We ran r2SCAN on rutile NbO2 and found that its Fermi-level density of states is 0.48 per eV per atom. We ran r2SCAN on CoFeMn2 (F-43m, no. 216) and found that its on-site magnetic moment m_Fe is 2.92 μ_B and its on-site magnetic moment m_Co is 1.84 μ_B.